Crystal  Symmetry  Case  Theory  Result
Rh2Te3  R-3c  (01-12) surface, slab: large  RPBE  adsorption energy of H by RPBE 0.19 eV; adsorption energy of OOH by RPBE 4.08 eV; adsorption energy of H less that of OOH by RPBE -3.89 eV
CaSnTe2  P4/mmm  -  r2SCAN+rVV10  net moment 0.00 μB per atom
monoclinic Cs₂PtTe₂S  P2₁/m, No. 11  -  r2SCAN+rVV10  density 5.85 g/cm³; energy above competing phases 11 meV/atom; cohesive energy 3.56 eV/atom
monoclinic LiAgSiS₃  P2₁/c, No. 14  -  r2SCAN+rVV10  density 3.18 g/cm³; energy above competing phases 7 meV/atom; cohesive energy 3.97 eV/atom
cubic SiTe₂  I4̄3m, No. 217  -  r2SCAN+rVV10  energy of formation -0.01 eV per atom
rhombohedral Nb₂Mo₃O₁₄  R3̄m, No. 166  -  HSE  calculated band gap 2.54 eV
tetragonal KNaCa₃Co₈Ge₈  I4mm, No. 107  -  HSE  calculated band gap 0.00 eV
monoclinic Y₃O₄F  C2/m, No. 12  -  r²SCAN  density 5.37 g/cm³; energy above competing phases 44 meV/atom; cohesive energy 7.03 eV/atom